Relaxed structures from a DFT study of an O vacancy near the interface of amorphous SiO2 on β-Ga2O3(010)

They can include metastable forms and reference structures, such as a clean host or a free molecule. Learned potentials proposed many of the starting structures, and made any amorphous part.

A periodic cell (Ga128O351Si80, charge +1, net moment 1 μB), relaxed in HSE06:
559
Lattice="9.5114 11.2917 0 -14.9839 11.2917 0 0 0 24.9266" pbc="T T T"
O 1.233 3.112 0.136
O -1.515 14.396 0.151
O -3.506 5.124 0.334
O -6.227 16.434 0.342
O -5.038 14.041 0.447
Ga -5.185 18.043 0.426
O -2.317 2.733 0.462
Ga -5.517 5.11 0.539
Ga -2.464 6.728 0.453
O -4.618 10.501 0.529
Ga -8.243 16.4 0.549
Ga 0.222 4.54 0.593
O 7.637 10.519 0.566
Ga -2.518 15.842 0.58
Ga -10.872 12.148 0.69
Ga 1.378 12.158 0.67
O -7.638 7.039 0.781
O 4.605 7.035 0.804
O -3.824 8.078 0.767
O -8.229 9.625 0.809
O 3.987 9.61 0.802
O -8.864 12.635 0.836
O 3.38 12.624 0.816
O -9.718 15.472 0.785
O 2.539 15.451 0.784
O -6.559 19.378 0.777
O 1.133 6.093 0.896
O 0.459 8.751 0.924
O -1.602 17.391 0.893
O -2.375 20.04 0.903
Ga -6.647 10.394 1.002
Ga 5.57 10.379 0.996
Ga -2.165 11.237 1.039
Ga -14.423 11.255 1.048
O -12.77 11.959 1.038
O -0.519 11.958 1.017
Ga 2.887 6.411 1.228
Ga 0.151 17.721 1.211
O -1.511 6.807 2.037
O -4.252 18.101 2.024
O -0.715 4.134 2.186
Ga 0.404 7.456 2.2
Ga -9.303 9.565 2.237
Ga 2.913 9.551 2.23
O -2.235 9.805 2.202
O -3.452 15.435 2.176
Ga -2.338 18.761 2.186
O -4.982 21.111 2.208
O 0.006 1.214 2.341
O -5.321 5.912 2.281
O 1.778 10.95 2.345
O -2.73 12.492 2.328
Ga -10.518 15.121 2.307
Ga 1.726 15.129 2.304
O -8.055 17.2 2.292
Ga -2.495 3.418 2.405
Ga -6.583 7.227 2.397
Ga 5.666 7.221 2.416
O -5.896 8.946 2.365
O 6.338 8.945 2.366
O -10.464 10.942 2.358
Ga -7.878 12.843 2.41
Ga 4.358 12.845 2.394
O -11.192 13.414 2.386
O 1.048 13.422 2.372
O -7.142 14.532 2.381
O 5.103 14.531 2.381
Ga -5.229 14.719 2.398
O 3.175 5.144 2.516
O 2.419 7.73 2.493
O -9.833 7.753 2.468
Ga -3.971 9.082 2.489
O -6.61 11.5 2.517
O 5.616 11.496 2.503
Ga -13.083 13.073 2.487
Ga -0.843 13.082 2.46
O 0.447 16.456 2.503
Ga -6.715 20.385 2.491
O -3 4.835 3.738
Ga -2.359 6.577 3.699
Ga -1.08 9.949 3.718
Ga -2.454 15.614 3.74
O -5.739 16.128 3.737
Ga -5.104 17.873 3.682
Ga -3.821 21.241 3.712
Ga -1.014 0.904 3.806
O -2.227 2.273 3.842
Ga 0.284 4.311 3.751
Ga -5.006 4.588 3.76
O 0.873 6.063 3.845
O 0.025 8.506 3.775
O -8.271 9.656 3.845
O 3.959 9.651 3.835
Ga -3.749 12.197 3.798
O -4.957 13.57 3.834
O -1.2 14.283 3.839
Ga -7.742 15.877 3.765
O -1.856 17.363 3.837
O -2.712 19.801 3.767
O 1.543 2.986 3.86
O 4.721 6.949 3.936
O -7.523 6.961 3.924
O -3.625 7.901 3.861
Ga 5.78 10.229 3.939
O -4.413 10.449 3.876
O 7.82 10.453 3.876
O -12.701 11.701 3.903
O -0.459 11.707 3.888
Ga -10.674 11.981 3.884
Ga 1.566 11.988 3.867
O -8.857 12.605 3.926
O 3.38 12.615 3.913
O -9.564 15.291 3.893
O 2.681 15.299 3.89
O -6.375 19.193 3.854
Ga 2.869 6.333 4.014
Ga -6.449 10.23 3.951
Ga 0.136 17.634 4.005
O -0.691 4.056 5.293
O -5.231 5.719 5.341
O -1.451 6.735 5.297
Ga 0.369 7.364 5.35
O -2.039 9.728 5.312
Ga -0.951 13.018 5.336
O 5.024 14.5 5.349
O -3.429 15.355 5.281
O -7.972 17.005 5.348
O -4.194 18.029 5.28
Ga -2.37 18.66 5.334
O -4.788 21.017 5.301
O -0.042 1.101 5.358
Ga -2.523 3.453 5.361
Ga -6.468 7.067 5.434
Ga 5.775 7.061 5.445
O -9.893 7.644 5.402
O 2.348 7.637 5.411
O 6.345 8.848 5.375
O -5.885 8.85 5.382
Ga -3.877 9.113 5.39
Ga -9.26 9.403 5.363
Ga 2.975 9.399 5.353
O -10.498 10.753 5.399
O 1.736 10.752 5.381
O -2.778 12.395 5.353
Ga -7.845 12.749 5.444
Ga 4.395 12.757 5.427
Ga -13.193 13.008 5.36
O -11.211 13.283 5.39
O 1.031 13.29 5.378
O -7.222 14.494 5.351
Ga -5.258 14.745 5.357
Ga -10.581 15.048 5.423
Ga 1.667 15.056 5.42
Ga -6.627 20.406 5.381
O 3.159 5.118 5.461
O -6.636 11.37 5.464
O 5.592 11.369 5.45
O 0.427 16.419 5.452
O -2.273 2.207 6.82
O 1.549 2.883 6.842
Ga 0.33 4.247 6.806
O -3.013 4.737 6.816
Ga -2.454 6.509 6.832
O -3.645 7.904 6.846
O -5 13.5 6.819
O -1.194 14.192 6.815
Ga -2.416 15.554 6.796
O -5.753 16.025 6.811
Ga -5.203 17.801 6.811
O -6.403 19.189 6.83
Ga -1.047 0.861 6.871
Ga -5.015 4.505 6.855
O 0.904 6.002 6.897
O 0.122 8.482 6.913
O -8.282 9.561 6.92
O 3.945 9.56 6.913
Ga -1.047 9.885 6.865
Ga -6.428 10.129 6.92
Ga 5.8 10.125 6.902
O -4.396 10.403 6.892
O 7.832 10.403 6.878
O -12.687 11.653 6.902
O -0.439 11.665 6.898
Ga -10.711 11.911 6.923
Ga 1.532 11.914 6.896
Ga -3.775 12.154 6.873
O -8.892 12.496 6.933
O 3.344 12.51 6.916
Ga -7.753 15.786 6.857
O -1.834 17.303 6.884
O -2.62 19.776 6.892
Ga -3.796 21.172 6.853
Ga 2.915 6.271 6.984
O -7.461 6.867 6.962
O 4.778 6.859 6.97
O -9.602 15.21 6.978
O 2.647 15.223 6.973
Ga 0.182 17.575 6.975
Ga -2.496 3.335 8.322
O -0.664 3.954 8.314
Ga -13.2 12.972 8.299
Ga -0.961 13.007 8.269
O -7.232 14.371 8.326
O 5.01 14.384 8.322
Ga -5.229 14.622 8.323
O -3.401 15.249 8.307
Ga -6.65 20.376 8.334
O -0.016 0.988 8.391
O -5.142 5.687 8.38
O -1.484 6.639 8.399
Ga 0.356 7.238 8.443
O -9.904 7.593 8.417
O 2.338 7.588 8.431
O -5.903 8.822 8.409
O 6.319 8.816 8.393
Ga -3.89 9.084 8.353
Ga 2.936 9.357 8.448
O -2.035 9.639 8.408
O -6.669 11.33 8.428
O 5.553 11.33 8.407
O -2.739 12.279 8.394
O -7.885 16.967 8.383
O -4.232 17.928 8.375
Ga -2.386 18.538 8.417
O -4.798 20.925 8.384
O 3.149 5.073 8.473
Ga -6.417 7.011 8.499
Ga 5.824 7 8.505
Ga -9.293 9.353 8.454
O -10.513 10.731 8.484
O 1.728 10.75 8.468
Ga -7.927 12.66 8.483
Ga 4.314 12.674 8.463
O -11.224 13.272 8.477
O 1.011 13.304 8.461
O 0.41 16.38 8.465
Ga -10.538 15.06 8.604
Ga 1.715 15.091 8.601
O -5.653 15.855 9.747
O -6.47 19.092 9.748
O -2.15 2.099 9.835
O 1.446 2.742 9.828
Ga 0.293 4.159 9.845
O -2.917 4.568 9.75
O -3.703 7.811 9.774
Ga 5.78 10.134 9.838
O -4.859 13.388 9.846
O -1.3 14.054 9.806
Ga -2.458 15.472 9.844
Ga -4.875 4.372 9.867
O 0.896 5.881 9.938
Ga -2.522 6.388 9.899
Ga -6.447 10.134 9.865
O -4.404 10.358 9.892
O 7.806 10.358 9.856
Ga 1.454 12.033 9.921
Ga 8.528 12.03 9.94
Ga -7.613 15.649 9.863
O -1.844 17.187 9.925
Ga -5.272 17.681 9.872
Ga -3.83 20.985 9.949
Ga 2.894 6.274 9.975
O -7.461 6.884 9.987
O 4.784 6.87 9.998
O -8.305 9.601 9.979
O 3.922 9.596 9.976
Ga -1.065 9.701 9.97
O -12.714 11.461 9.978
O -0.434 11.464 10.016
Ga -10.78 11.964 9.971
Ga -3.688 12.032 9.96
O -8.96 12.487 10.009
O 3.274 12.511 9.987
Ga 0.155 17.585 9.97
O -2.812 19.508 10.011
O -0.063 8.209 10.064
O -9.458 15.397 10.068
O 2.793 15.415 10.065
O -7.113 14.385 11.212
O 5.129 14.396 11.219
Ga -2.514 3.2 11.3
O 3.494 5.031 11.348
O 2.393 7.522 11.338
O -9.87 7.551 11.319
Ga -4.103 8.766 11.309
Ga -13.214 12.89 11.272
Ga -0.958 12.944 11.253
Ga -5.247 14.489 11.305
O 0.762 16.351 11.34
Ga -6.869 20.041 11.283
O -0.63 3.804 11.432
O -5.005 5.726 11.38
Ga -6.935 5.754 11.357
O -2.308 9.575 11.435
O 5.386 11.414 11.445
O -11.37 13.127 11.421
O 0.877 13.167 11.417
O -3.371 15.102 11.432
Ga -9.677 17.016 11.357
O -7.754 17.005 11.375
O -5.103 20.871 11.395
O -5.929 9.161 11.505
O 6.299 9.168 11.483
O -6.815 11.413 11.474
Ga -7.981 12.846 11.549
Ga 4.241 12.864 11.536
O 0.047 0.809 11.603
Ga -9.182 9.201 11.581
Ga 3.077 9.173 11.586
O -2.618 12.093 11.631
Ga -2.153 18.437 11.633
O -2.39 6.148 11.704
Ga 0.599 7.121 11.66
O -5.14 17.464 11.68
O -10.643 10.361 11.817
O 1.636 10.315 11.92
Ga -11.521 14.768 12.182
Ga 0.723 14.811 12.199
Si -3.832 6.243 12.472
Si 5.549 10.19 12.537
Si -2.213 10.752 12.548
Si -6.576 17.536 12.454
Si -5.009 22.049 12.505
O 1.657 3.12 12.556
Si -6.683 10.178 12.568
O -1.084 14.449 12.553
O -2.816 19.775 12.691
Si 0.319 4.097 12.778
O 0.631 5.642 12.78
O -4.095 7.775 12.831
O 0.002 8.408 12.835
Si -2.43 15.418 12.783
O -2.133 16.965 12.761
O -6.869 19.062 12.815
O -2.429 2.348 12.906
O -12.974 11.053 12.865
O -5.182 13.654 12.921
O 4.173 9.54 12.983
O -8.086 9.563 12.97
Si -11.728 9.924 12.969
O -0.677 10.976 13.006
O -8.996 12.849 13.015
O 3.205 12.861 12.99
O 5.075 6.233 13.129
O -7.144 6.27 13.117
Si 0.571 9.87 13.052
O -3.209 10.468 13.741
O -10.358 15.014 13.733
O 1.892 15.058 13.729
O -6.506 16.58 13.745
O -5.962 21.735 13.732
O -3.773 5.295 13.771
O -5.811 10.675 13.805
O 6.423 10.728 13.752
O -0.363 3.459 14.09
O -3.116 14.77 14.088
Si -9.212 13.821 14.229
Si 3.016 13.846 14.2
Si -1.718 2.59 14.311
Si -4.469 13.899 14.326
Si -10.42 16.637 14.321
Si 1.834 16.704 14.325
O -11.229 9.959 14.504
O 1.155 9.881 14.62
Si 7.748 10.917 14.631
O 4.353 14.57 14.644
Si -4.478 10.914 14.665
O -7.915 14.61 14.691
O 3.005 5.438 14.825
O 0.284 16.821 14.798
O -1.465 1.149 15.032
Si -3.951 4.287 15.007
O -4.216 12.456 15.04
Si -6.693 15.617 15.012
O -2.632 3.445 15.322
O -5.384 14.763 15.338
O 2.335 13.085 15.429
O -9.895 13.061 15.451
O -6.699 5.492 15.578
O 1.259 7.332 15.637
O -9.488 16.771 15.602
O -1.465 18.754 15.584
Si -11.043 9.079 15.841
Si 1.232 8.918 15.875
O 7.504 9.968 15.904
O -4.6 9.967 15.951
Si 2.309 6.143 16.096
Si -0.415 17.598 16.055
O -7.031 16.462 16.343
O -4.287 5.049 16.38
O 4.888 9.279 16.42
O -5.189 7.457 16.499
O -7.13 9.222 16.489
O -9.644 9.539 16.495
O -8.154 18.811 16.57
Si -5.601 5.924 16.68
O -8.682 7.094 16.739
Si -8.393 17.232 16.696
O 3.525 7.002 16.783
Si -5.57 8.987 16.787
Si 6.496 9.069 16.762
O -12.169 9.435 16.943
O 0.37 12.768 17.043
Si -10.344 13.244 16.976
Si 1.893 13.293 16.953
Si 3.668 8.553 17.131
Si -8.478 8.652 17.145
O -11.866 12.726 17.064
O -1.092 16.522 17.087
O 1.633 5.134 17.162
O 0.451 9.416 17.159
O -10.268 14.808 17.406
O 1.989 14.844 17.397
O -9.401 12.42 17.994
O 2.831 12.426 17.952
O -6.124 5.583 18.177
O -8.888 16.845 18.189
O 0.8 1.819 18.276
O 6.554 9.459 18.306
O -1.921 13.121 18.316
O -1.723 2.08 18.362
O -5.446 9.248 18.354
O -4.455 13.324 18.373
Si -12.333 9.614 18.545
O -3.42 10.894 18.536
O 8.738 10.912 18.478
Si -12.664 12.624 18.462
Si -0.391 12.68 18.462
O -7.003 13.245 18.523
O 5.24 13.214 18.503
Si -1.619 16.719 18.631
O -0.525 5.277 18.749
Si 1.077 5.369 18.7
O 3.416 8.765 18.688
Si -0.048 9.642 18.713
Si -9.709 15.567 18.738
Si 2.56 15.606 18.728
O -3.225 16.616 18.728
O -8.579 8.65 18.766
Si -0.519 1.165 18.906
O -1.296 8.673 18.943
O -12.754 11.109 18.949
Si -3.234 12.451 18.943
O -3.997 19.893 18.948
O 1.56 6.889 18.97
O -0.418 11.159 18.962
O -1.114 18.205 18.951
Si -2.987 2.59 19.216
Si -8.455 12.981 19.184
Si 3.777 12.984 19.154
Si -5.703 13.898 19.214
Si 7.712 9.953 19.302
O -5.544 15.495 19.295
O -2.864 4.191 19.352
O -10.994 9.373 19.415
Si -4.461 9.957 19.375
O -11.903 13.562 19.526
O 0.4 13.601 19.508
Si -9.907 8.195 19.588
O -8.899 14.485 19.619
O 3.366 14.495 19.583
Si 2.245 8.147 19.679
O 1.145 9.315 19.738
O -10.902 16.036 19.711
O 1.392 16.068 19.73
O -1.097 15.693 19.781
Si -4.388 16.482 19.845
O -6.499 19.963 19.85
O 1.607 4.384 19.863
Si -1.705 5.189 19.862
O -2.428 6.6 20.024
O -5.14 17.86 20.103
Si -5.007 19.442 20.102
Si -2.218 8.168 20.174
O -3.668 8.818 20.164
Si 3.001 3.682 20.32
Si 0.281 15.019 20.299
O -5.304 10.821 20.431
O -8.522 11.972 20.426
O 3.686 11.967 20.39
O -0.56 1.158 20.54
O 7.003 10.735 20.51
O -3.295 12.459 20.575
O 6.529 13.315 20.728
O -5.7 13.385 20.749
O 2.769 7.748 21.122
O -9.581 7.831 21.108
Si -4.78 12.144 21.226
Si 7.491 12.113 21.229
O -1.017 4.846 21.298
O -3.704 16.08 21.271
O -4.451 20 21.504
O -1.52 8.59 21.56
Si 3.005 11.642 21.831
O -10.735 12.184 21.844
O 1.494 12.194 21.827
Si -9.218 11.647 21.858
O -11.73 14.649 21.876
O 0.499 14.667 21.858
O 3.22 10.068 22.119
O -9.001 10.085 22.182
Si 2.901 8.546 22.534
Si -9.366 8.556 22.529
O -0.207 2.895 22.841
Si -1.132 4.211 22.767
O -4.882 11.913 22.765
O 7.395 11.948 22.774
Si -11.533 13.258 22.786
Si 0.702 13.278 22.767
Si -3.863 15.508 22.756
O -2.98 14.166 22.877
O -2.706 3.809 22.952
O -8.428 12.493 22.979
O 3.812 12.461 22.958
O -13.063 12.725 22.986
O -0.825 12.738 22.978
O -5.445 15.14 22.95
Si -1.899 8.703 23.116
Si -4.689 20.034 23.082
O -8.137 7.714 23.217
O 4.126 7.735 23.246
O -3.421 9.321 23.349
O -10.692 8.39 23.435
O 1.555 8.391 23.406
O -6.197 20.659 23.371
O -4.725 18.577 23.728
O -1.945 7.257 23.775
O -0.824 9.668 23.823
O -3.567 20.967 23.758
Si 0.782 2.115 23.862
Si -1.962 13.4 23.873
O -5.861 6.252 24.046
O -0.849 5.018 24.141
O -3.562 16.343 24.113
O -8.583 17.57 24.073
Si -6.931 7.42 24.218
O -10.892 13.456 24.22
O 1.352 13.466 24.198
Si 5.32 7.432 24.256
O -6.002 8.795 24.282
O 6.23 8.822 24.335
Si -3.245 3.72 24.447
Si -11.575 9.397 24.408
Si 0.705 9.399 24.417
O 1.541 10.739 24.448
Si 4.284 12.843 24.41
Si -7.961 12.866 24.433
O -7.479 14.441 24.392
O 4.767 14.413 24.372
Si -5.974 15.034 24.446
O -0.141 0.906 24.536
O -10.726 10.729 24.474
O -2.877 12.175 24.53
Ga -4.772 12.269 24.495
Ga 7.472 12.261 24.512
Si -4.431 9.107 24.564
Si -7.175 20.419 24.598
O 5.607 11.931 24.772
O -6.632 11.962 24.795
